## Cl substituting for Al at the Σ3 (111)[1-10] symmetric tilt grain boundary in NiAl with the CsCl structure, one segregated atom for every 0.57 nm² of boundary
RPBE results
remark: not checked against measurements
segregation energy from a substitutional site in bulk NiAl (negative if bound) (most stable site): -0.87 eV

## first transition state in the aqueous cleavage of the In-O bond of In(OH)2(H2O)-OIn(OH)2(H2O) (a cluster model of In2O3) by NH2OH (by its O), 3 further explicit waters, etchant at 1 mol/L, a path on which the metal first binds the new group; at this point: In-O forms
ωB97M-V/SMD//B3LYP-D4 results
In-O Wiberg bond order (bond to the leaving group): 0.41
intrinsic atomic orbital charge on the central In: 1.62 e
intrinsic atomic orbital charge on the leaving O: -0.88 e
In-O Wiberg bond order (forming bond): 0.08

## HexSH adsorbed on Si(100)-(2×1), with one OH and one H on each dimer, and every OH on the same side of the row, coverage 0.85 per nm², intact
r²SCAN+rVV10 results
remark: not checked against measurements
adsorption energy (negative if bound): -0.75 eV

## Cu(acac)2 adsorbed on Cu(111), acac: acetylacetonate
optB88-vdW//rev-vdW-DF2 results
remark: the same calculation in rev-vdW-DF2 missed its lab check
adsorption energy (negative if bound): -1.80 eV
formation energy (against Cu(s), CH4(g), H2O(g) and H2(g)): 9.72 eV

## oxygen interstitial in the subsurface region of Rh(111), least tightly bound of 3 adsorbed O per cell (5.3 per nm²), incorporated at its most favorable site 2.15 to 4.3 Å into the slab, with the others kept on the surface
rev-vdW-DF2 results
height of O above the clean surface's top atoms: -3.58 Å
distance from O to the nearest Rh: 1.92 Å
distance from O to the nearest other O of the layer: 5.28 Å
Bader charge of O: -0.81 e

## InGaZnO4 (amorphous, quench rate = 270 K/ps), Ga atom (neighbours O at 1.81, 1.83 and 1.84 Å; H at 1.62 Å; nearest metal Zn at 3.03 Å; 1.62 Å from the defect) at an O vacancy holding one H (charge +1; as H on metal; the missing O was bonded to 1 In, 1 Ga and 2 Zn; nearest metals Ga at 1.9 Å, Zn at 2.0 Å, In at 2.1 Å, Zn at 2.6 Å and Ga at 3.5 Å)
r²SCAN ΔSCF results
remark: not checked against measurements; a learned potential made the glass; without the cell's charged background, about 0.2 eV higher per unit of positive charge
core-level Ga 2p binding-energy shift (relative to its element's mean in the defect-free film): -0.43 eV

## pseudomorphic magnesium on a bare TiN (100) surface
PBEsol results
remark: the same calculation in r2SCAN+rVV10 missed its lab check on wetting
energy per atom to add monolayer 1 from the unstrained bulk metal (negative if it wets): -0.02 eV
energy per atom to add monolayer 2 from the unstrained bulk metal: 0.07 eV
energy per atom to add monolayer 3 from the unstrained bulk metal: 0.07 eV
change in surface energy from the first monolayer, against the bulk metal: -0.04 J/m²
binding energy per atom of the first monolayer against free atoms (positive if bound): 1.74 eV

## substitutional CH at the Se site in a freestanding InSe monolayer
dielectric-dependent range-separated hybrid r²SCAN results
remark: such values missed their lab check
transition level above valence band (+1/0): 0.83 eV
transition level below conduction band (+1/0): 2.34 eV
transition level relative to the vacuum level (+1/0): -6.11 eV
transition level above valence band (0/-1): 1.21 eV
transition level below conduction band (0/-1): 1.96 eV
transition level relative to the vacuum level (0/-1): -5.73 eV

## InAg2Mg in Fm-3m, r2SCAN lattice parameters and atomic positions
r2SCAN results
remark: the lattice has imaginary phonons at 295 K in one or more functionals
ballistic conductance per area (across the (001) plane): 0.618 ×10¹⁵ S/m²
ballistic conductance per area (across the (110) plane): 0.610 ×10¹⁵ S/m²
ballistic conductance per area (across the (111) plane): 0.635 ×10¹⁵ S/m²

## OH-terminated amorphous HfO2 (6.7 OH nm⁻²), reaction O-H* + MoO2Cl2 → O-MoO2Cl* + HCl, at a gas pressure of 10 Pa, in a 1.19 nm² simulation cell
transition-state theory on r²SCAN+rVV10 results
remark: not checked against measurements; one patch of a glass that a learned potential made; with estimated vibrations
Arrhenius activation energy of desorption of the gaseous product (250 °C): 0.28 eV
log10 of the prefactor of desorption of the gaseous product in s⁻¹ (250 °C): 15.8
log10 of the rate constant of desorption of the gaseous product in s⁻¹ (250 °C): 13.0

## Hf(OEt)4 adsorbed on dried amorphous SiO2, with strained, exposed Si and 1.4 free OH per nm², coverage 0.34 per nm², reacted: split into HfC6H15O3 (on O and Si) and C2H5O (on Si), 1 Hf-O bond opened
ωB97M-V//r²SCAN+rVV10 results
remark: the same calculation in r2SCAN+rVV10 missed its lab check; one small patch, and a learned potential made the glass; counts from the monomer, though the vapour can be largely dimers; the surface is metastable, as it has a lower form; other products may be lower
reactive adsorption energy from the gas (negative if exothermic): -5.63 eV

## the reaction HCOOH* → HCOO* + H* on Mo(110) precovered with 8.9 Cl per nm², 1.12 nm² cell
harmonic transition-state theory on rev-vdW-DF2 results
remark: this method missed its lab check on clean surfaces' barriers; the layer rearranges into a higher form than its reference, and a lower one may exist
log10 of the forward rate constant in s⁻¹ (200 °C): 6.9
log10 of the forward rate constant in s⁻¹ (300 °C): 7.5
log10 of the forward rate constant in s⁻¹ (400 °C): 8.0
log10 of the backward rate constant in s⁻¹ (300 °C, per site at unit coverages): 6.8

## amorphous InZnO_x (In/Zn = 2/1), In atom (neighbours O at 2.08, 2.13, 2.13, 2.18, 2.25 and 2.49 Å; nearest metal Zn at 3.09 Å; 5.25 Å from the defect) at an O vacancy (charge +1; the missing O was bonded to 1 In and 2 Zn; nearest metals Zn at 1.8 Å, In at 2.1 Å, Zn at 2.5 Å, In at 3.5 Å and In at 3.5 Å)
r2SCAN results
remark: a learned potential made the glass; this form is never the stable one in HSE06
net s spin on the atom (in its PAW sphere): 0.001 electrons
net p spin on the atom (in its PAW sphere): 0.001 electrons
net d spin on the atom (in its PAW sphere): 0.000 electrons

## clean (0001) surface of ruthenium, HfI4 adsorbed on a full inhibitor layer of acetylacetone (enol) (bound by Hacac → C5H7O2* + ½ H2; 2.5 per nm²), at a gas pressure of 10 Pa, in a 1.57 nm² simulation cell
transition-state theory on r²SCAN+rVV10 results
remark: not checked against measurements; with estimated vibrations
log10 of the equilibrium fractional coverage by the intact molecule, ignoring reactions (250 °C): -7.6

## β-silicon nitride, Pb on the Si site
DD-RSH-CAM results
remark: spin-orbit coupling matters here, and is left out
transition level above valence band (0/-2): 4.06 eV
transition level below conduction band (0/-2): 2.83 eV

## HfF4(100), ligand transfer F* + SiCl(CH3)3 → Cl* + SiF(CH3)3, which hands Cl to a top Hf atom (originally bonded to 6 F), 1.52 nm² cell
ωB97M-V//r²SCAN+rVV10 results
remark: not checked against measurements
adsorption energy before reaction (negative if bound): -1.18 eV
reaction energy (from the separated reactants to the separated products): -0.16 eV
reaction energy (from the separated reactants to the adsorbed products, before desorption): -1.21 eV
desorption energy of the gaseous product: 1.05 eV

## zinc-blende Si0.5Ge0.5, pair made of a missing Si atom and a H interstitial, an ordered alloy, charge -2, spin 1/2, about Cs symmetry, nucleus: Si with 4 Ge at 2.40 Å, 6.22 Å from the atom with the most spin, mean of 2 alike
PBEsol on HSE06 geometries results
net spin on the atom (in its Voronoi cell): 0.009 electrons

## the second transition state in the aqueous oxidation of the Si-H bond of SiH(GeH3)F-H (a cluster model of SiGe) by H2O2, 3 further explicit waters, etchant at 1 mol/L, multistep oxidation; at this point: H-O forms, Si-H breaks and O-O breaks
ωB97M-V/SMD//B3LYP-D4 results
Si-H Wiberg bond order (bond to the leaving group): 0.64
intrinsic atomic orbital charge on the central Si: 1.08 e
intrinsic atomic orbital charge on the leaving H: -0.12 e

## germanium (100)-(2×1) surface with one OH group and one hydrogen atom per dimer and the groups lined up on one side of the row, band of the Ge-O stretch of O bonded to Ge and Hf (mixed with the Hf-O stretch of O bonded to Ge and Hf; motion of the slab's own bonds; the lower in wavenumber of 2 such; one mode per cell) at the reacting site after the step O-H* + Hf(NMe2)4 → O-Hf(NMe2)3* + HNMe2, A_cell = 1.3 nm²
r²SCAN+rVV10 results
remark: the product may have lower forms
mean length of the stretching bonds: 1.773 Å
Cartesian force constant between the bond's two atoms (along the bond): 19.3 eV/Å²
share of the named motion in the band: 27 %

## combined attack of H3PO4 and H3O⁺ on a SiF3-OSi(OH)3 cluster representing SiO2 with Si–O bond rupture in aqueous medium, 3 additional explicit water molecules, 1 M preassociated etchant, associative pathway
PBE0-D3(BJ)/SMD//B3LYP-D4 results
remark: this method missed its lab check; in ωB97M-V/SMD it lies below a neighboring minimum, so is no barrier from that side
Gibbs energy of the first transition state relative to the separated reactants (Si-O forms and H transfer, 25 °C): 21.6 kJ/mol
Gibbs energy of the second transition state relative to the separated reactants (Si-O forms, 25 °C): 39.3 kJ/mol

## OH-terminated amorphous Al2O3 (7.2 OH nm⁻²), imidazole adsorbed, at a gas pressure of 10 Pa, in a 1.11 nm² simulation cell
transition-state theory on r²SCAN+rVV10 results
remark: not checked against measurements; one patch of a glass that a learned potential made; the slab has a lower form
log10 of the equilibrium fractional coverage by the intact molecule, ignoring reactions (250 °C): -0.1

## Hf(NMe2)4 adsorbed on chlorinated rutile TiO2(110), with 2.6 terminal Cl and 2.6 bridging Cl per nm², coverage 0.87 per nm², reacted: its Hf on 2 Cl and 1 O, rearranged, and in the adsorbate 1 Hf-N bond opened and 1 N-N bond formed
rev-vdW-DF2//r²SCAN+rVV10 results
remark: not checked against measurements; electrons probably enter the slab's conduction band, so it's sensitive to the cell and method; depends on the slab's thickness; other products may be lower
reactive adsorption energy from the gas (negative if exothermic): -1.89 eV

## c-indium oxide, pair made of C on the O site and C on the O site, charge +2, atom: O with 4 In at 2.10 to 2.28 Å, 3.3 Å from the defect
HSE06 ΔSCF on r²SCAN geometries results
remark: such values missed their lab check
core-level O 1s binding-energy shift (relative to the perfect crystal): 1.11 eV

## fragmentation of an isolated SbO2(OH) molecule into SbO2⁻ and OH upon electron attachment
r²SCAN-D4//ωB97X-D3(BJ) results
remark: not checked against measurements
thermochemical threshold energy at 0 K: -0.66 eV

## the gas-phase dissociative electron attachment e⁻ + OsI3 → OsI2 + I⁻
CCSD(T)//ωB97X-D3(BJ) results
remark: not checked against measurements
thermochemical threshold energy at 0 K: -0.91 eV

## Al(N(CH3)2)(acac) adsorbed on Al-terminated RuAl(100), acac: acetylacetonate
RPBE//rev-vdW-DF2 results
remark: the same calculation in rev-vdW-DF2 missed its lab check
formation energy (against Al(s), CH4(g), H2O(g), NH3(g) and H2(g)): 5.85 eV

## Zn13Co in C2/m, r2SCAN-relaxed structure, c < b < a
PBEsol + Boltzmann transport with a constant relaxation time results
remark: the same calculation in r2SCAN missed its lab check on Hall coefficients for a constant mean free path
ordinary weak-field Hall coefficient at 295 K (negative if electron-like) (averaged over directions): 2.31 ×10⁻¹⁰ m³/C

## dissociation step BN(a) → B(a) + N(a) on CsCl-type RuSi(110) terminated by both Ru and Si
harmonic transition-state theory on r²SCAN+rVV10//rev-vdW-DF2 results
remark: the same calculation in rev-vdW-DF2 missed its lab check on barriers; the surface itself rearranges; only an estimate, as no saddle converged
log10 of the forward rate constant in s⁻¹ (200 °C): -3.5
log10 of the forward rate constant in s⁻¹ (300 °C): -0.7
log10 of the forward rate constant in s⁻¹ (400 °C): 1.3
log10 of the backward rate constant in s⁻¹ (300 °C, per site at unit coverages): 6.6

## amorphous phase of In-Ga-Zn-O with 1:3:2 cation stoichiometry, O atom (bonded to 1 In and 3 Zn; 2.78 Å from the defect) at interstitial H (charge +1; as a hydroxyl; nearest metals Zn at 2.4 Å, Zn at 2.5 Å, Ga at 2.6 Å, Zn at 2.7 Å and In at 2.7 Å)
r2SCAN results
remark: such values missed their lab check; a learned potential made the glass
quadrupole coupling C_Q of ¹⁷O: -1.18 MHz
field-gradient asymmetry η: 0.49

## (Sc_Al)₂ complex at the 180° domain wall lying in the (10-10) plane of wurtzite AlN, zigzag IDB* with a defect of charge 0 per 93 Å² of wall, located at (0.333, 0.667, 0) and (-0.333, 0.333, -0.5) in non-polar parent coordinates
LDA on r²SCAN+rVV10 geometries results
remark: not checked against measurements
binding energy to the wall (positive if they attract): 0.174 eV
size of its energy difference between the two domains: 0.001 eV

## amorphous HfO2 on amorphous InGa3Zn2O8, O atom (bonded to 2 Ga at 1.86 to 1.95 Å and 1 Zn at 2.02 Å; 6.8 Å into the amorphous InGa3Zn2O8 from the interface) in a stack
HSE06 results
remark: one small model of the interface
intrinsic-atomic-orbital (IAO) charge of O (ground state): -0.92 e

## reaction Mo((CH3)3CN)2(N(CH3)2)(NH)* → Mo((CH3)3CN)2(N(CH3)2)N* + H* on Mo/N-terminated β-Mo2N(001)
rev-vdW-DF2 results
remark: this method puts whole depositions too far uphill; the program warned about an electronic state
reaction energy (each species adsorbed separately): 0.12 eV